DFT results

## Pb2CdSeTe2 (C2/m), Vac_Cd⁰ defect (next to 6 Te), 36 atoms per supercell
DFT-HSE06 results
computed gap between filled and empty levels: 0.000 eV

## CaCu6O8 (Fm-3m), Vac_O⁰ defect, relative to the pure elements, supercell of 30 atoms
SevenNet-l3i5 (machine-learned potential) results
formation energy: 1.68 eV

## CdI2-type TiTe2, Sn_Te defect, 1 out of 18
DFT (LDA) results
remark: doubtful: it includes the strain energy of another functional's geometry
substitution energy: 1.39 eV

## HfPd2Si2 (100) (I4/mmm), thickness t = 3.9 Å
DFT-HSE06 results
computed band gap: 0.00 eV

## La4InTe3 (I4/mmm)
HSE12 results
density of states within about 0.2 eV of the Fermi level: 0.286 states/eV per atom

## Cu4P4As3N5 (P1)
PET-MAD-S 1.6 (machine-learned potential) results
formation energy: 0.02 eV/atom

## SrMgNiGa (R3m)
DFT-HSE06 results
density of states within about 0.4 eV of the Fermi level: 0.479 states/eV per atom

## CaZnPH (P63mc), Vac_H⁰ defect, 32 atoms per supercell
DFT-HSE06 results
remark: doubtful
computed widest gap near the Fermi level: 0.497 eV

## Cu2ZnSiSe4 (I-42m), In_Zn defect, 1 out of 4
CAM-B3LYP results
computed widest gap near the Fermi level: 1.533 eV
computed gap between filled and empty levels: 0.000 eV
lab value: undoped Cu2ZnSiSe4 (wurtz-stannite, Pmn21): band gap 2.2 eV (300 K, indirect)

## Ta2C (10-10) (P-31m), thickness t = 7.8 Å
DFT-PBEsol results
surface energy: 3.65 J/m2

## stannite-type Cu2HgGeS4, Te_S defect, 1 out of 16
DFT-PBEsol results
substitution energy: 0.87 eV

## LaAl3Ge2 (P63/mmc), Zn_Al defect (7-fold site), 1 out of 18
rev-vdW-DF2 results
density of states within about 0.4 eV of the Fermi level: 0.423 states/eV per atom